Simulation summary

ordered Cs₁.₅Rb₀.₅AuSb (Pm); r2SCAN+rVV10; hole mass (at 15° from [10−1]): 1.1 m_e; hole mass (along b): 2.1 m_e; hole mass (at 9° from [101]): 2.7 m_e
strontium tin selenide (SrSnSe₃) (Pnma); r2SCAN+rVV10; hole mass (along b): 0.44 m_e; hole mass (along a): 0.67 m_e; hole mass (along c): 4.6 m_e
TiGe2F8 (C2/m); r2SCAN+U+rVV10; hole mass (at 29° from the normal to the ab plane): 1.5 m_e; hole mass (along b): 1.8 m_e; hole mass (at 4° from [10−1]): 5.0 m_e
cadmium antimonide (CdSb) (Pbca); r2SCAN+rVV10; hole mass (along c): 0.13 m_e; hole mass (along a): 0.30 m_e; hole mass (along b): 0.56 m_e [lab value: hole mass = 0.1 m_e (300 K)]
rubidium calcium bismuth chloride (RbCaBiCl₆) (P3̄1c); r2SCAN+rVV10; hole mass (in the ab plane): 15 m_e; hole mass (along c): 32 m_e
calcium mercury gallium bromide (CaHgGa₂Br₈) (R3̄); r2SCAN+rVV10; hole mass (in the ab plane): 5.3 m_e
thallium aluminum oxide (TlAlO₂) (R32); r2SCAN meta-GGA; hole mass (in the ab plane): 1.5 m_e; hole mass (along c): 1.0 m_e
K₂Ge₃Br₈ (C2/m); r2SCAN+rVV10; hole mass (along b): 1.9 m_e; hole mass (at 11° from a): 6.0 m_e; hole mass (at 11° from the normal to the ab plane): 7.6 m_e